Calculated properties

Q: What does DFT (r2SCAN) give for interstitial Pt (Pt_i) in c-boron nitride (remark: this charge state isn't settled)?
A: The net atomic charge of Pt from Bader analysis, defect charge state +3 is -0.17 e.